Calculated properties

r2SCAN+U and HSE06 predicts that triclinic AgFeV₂O₇ (silver iron vanadium oxide) (P1̄) has an optical permittivity ε_opt of 4.68, an ionic contribution to the dielectric constant of 10.1, a refractive index n of 2.16, a birefringence Δn of 0.082, an optical reflectivity at photon energies below Eg of 0.135 and an electronic polarizability of 18.6 Å³ per formula unit.
r2SCAN predicts that orthorhombic In₂Ga₃P₃S₃ (Pmm2) has an optical permittivity ε_opt of 7.24, an ionic contribution to the dielectric constant of 5.73, a refractive index n of 2.69, a birefringence Δn of 0.038, an optical reflectivity at photon energies below Eg of 0.210 and an electronic polarizability of 41.1 Å³ per formula unit.
r2SCAN gives cubic Cd₄Al₆MoO₁₆ (cadmium aluminum molybdenum oxide) (I4̄3m) (remark: has imaginary modes) an optical permittivity ε_opt of 2.98, an ionic contribution to the dielectric constant of 3.65, a refractive index n of 1.72, a birefringence Δn of 0.000, an optical reflectivity at photon energies below Eg of 0.071 and an electronic polarizability of 37.0 Å³ per formula unit.
HSE06 predicts that tetragonal Sr₄MnF₁₀ (strontium manganese fluoride) (I4/m) has an optical permittivity ε_opt of 2.17, a refractive index n of 1.47, a birefringence Δn of 0.001, an optical reflectivity at photon energies below Eg of 0.036 and an electronic polarizability of 15.2 Å³ per formula unit.
HSE06 gives tetragonal ThNCl (P4/nmm) an optical permittivity ε_opt of 5.23, a refractive index n of 2.29, a birefringence Δn of 0.173, an optical reflectivity at photon energies below Eg of 0.153 and an electronic polarizability of 8.19 Å³ per formula unit.
r2SCAN and r2SCAN+rVV10 gives tetragonal BaSnF₄ an optical permittivity ε_opt of 3.10, an ionic contribution to the dielectric constant of 21.5, a refractive index n of 1.76, a birefringence Δn of 0.109, an optical reflectivity at photon energies below Eg of 0.076 and an electronic polarizability of 9.86 Å³ per formula unit.
r2SCAN and r2SCAN+rVV10 predicts that hexagonal BaZnOTe (P6₃mc) has an optical permittivity ε_opt of 5.72, an ionic contribution to the dielectric constant of 6.09, a refractive index n of 2.39, a birefringence Δn of 0.400, an optical reflectivity at photon energies below Eg of 0.168 and an electronic polarizability of 14.8 Å³ per formula unit.
r2SCAN and r2SCAN+rVV10 gives Sr8Bi4OF2 (I4/mmm) (remark: has imaginary modes) an optical permittivity ε_opt of 7.61, a refractive index n of 2.76, a birefringence Δn of 0.147, an optical reflectivity at photon energies below Eg of 0.219, an electronic polarizability of 72.9 Å³ per formula unit and a maximum polar-mode LO frequency ωLO of 325 cm⁻¹.